When Fe2HfSe4 [No. 15] is calculated with HSE06+D3, the cell volume per atom is 22.4 A^3/atom. We ran r2SCAN on CaMgMo2N4 [No. 11] and found that its K_0 is 218 GPa. We ran DD-RSH-CAM with spin-orbit coupling on NbO2F [No. 74] and found that its computed excess of the smallest direct bandgap over the fundamental bandgap at the DD-RSH-CAM level is 0.00 eV. We ran HSE06 on Al6MoO12 [No. 148] and found that its total magnetic moment per atom is 0.00 μB/atom.